Calculated properties

With HSE06, we obtain for Ti2ZrSiGe5 in C2 a ΔHf of -0.46 eV/atom.